Task: estimate the DFT-r2SCAN result for Os3V5B12 (space group P-6m2, #187).
Answer: energy above the lowest-energy combination of other phases 54 meV per atom and electronic DOS g(EF) 0.28 per eV per atom

Task: estimate the DFT-r2SCAN result for Ru2Ti2Si (space group P6_3/mmc, #194).
Answer: energy above the lowest-energy combination of other phases 69 meV per atom and cohesive energy per atom 6.15 eV atom⁻¹

Q: What does DFT-r2SCAN give for RbK2LiGe2Si2 (space group Pnma)?
A: The energy above the lowest-energy combination of other phases is 3 meV per atom and the cohesive energy per atom is 2.89 eV atom⁻¹.

Task: estimate the r²SCAN+rVV10 result for MoAl2Se4 (space group P1, #1).
Answer: energy above the lowest-energy combination of other phases 57 meV per atom

Q: What does r²SCAN+rVV10 give for TiP3N6 (space group C2/c, #15)?
A: The energy above the lowest-energy combination of other phases is 32 meV per atom, the cohesive energy per atom is 5.20 eV atom⁻¹ and the electronic DOS g(EF) is 0.10 per eV per atom.

Task: estimate the DFT-r2SCAN result for Ge2TaO6 (space group Pc, #7).
Answer: energy above the lowest-energy combination of other phases 44 meV per atom

Q: What does DFT-r2SCAN give for RuIr11 (space group Cmmm)?
A: The energy above the lowest-energy combination of other phases is 2 meV per atom, the cohesive energy per atom is 7.08 eV atom⁻¹ and the electronic DOS g(EF) is 0.78 per eV per atom.

Q: What does DFT-r2SCAN give for SnInCuGeAs4 (space group I-4, #82)?
A: The energy above the lowest-energy combination of other phases is 14 meV per atom and the electronic DOS g(EF) is 0.05 per eV per atom.

Task: estimate the DFT-r2SCAN result for In2MoO3 (space group P3).
Answer: energy above the lowest-energy combination of other phases 44 meV per atom and electronic DOS g(EF) 0.16 per eV per atom

Task: estimate the DFT-r2SCAN result for AlSrO2F (space group P1, #1).
Answer: energy above the lowest-energy combination of other phases 63 meV per atom and cohesive energy per atom 5.94 eV atom⁻¹

Q: What does DFT-r2SCAN give for AlSi3C3N (space group P3m1, #156)?
A: The energy above the lowest-energy combination of other phases is 27 meV per atom.

Task: estimate the r²SCAN+rVV10 result for Al3CO2 (space group P3, #143).
Answer: energy above the lowest-energy combination of other phases 122 meV per atom

Q: What does DFT-r2SCAN give for YCu4In (space group F-43m)?
A: The energy above the lowest-energy combination of other phases is -26 meV per atom and the electronic DOS g(EF) is 0.04 per eV per atom.

Task: estimate the DFT-r2SCAN result for Ti2AlN3 (space group P3m1, #156).
Answer: energy above the lowest-energy combination of other phases 29 meV per atom and electronic DOS g(EF) 0.27 per eV per atom

Task: estimate the DFT-r2SCAN result for CuSiO (space group C2).
Answer: energy above the lowest-energy combination of other phases 88 meV per atom

Task: estimate the DFT-r2SCAN result for ordered Cs0.4K0.2Li0.4I (space group Pnma, #62).
Answer: energy above the lowest-energy combination of other phases 28 meV per atom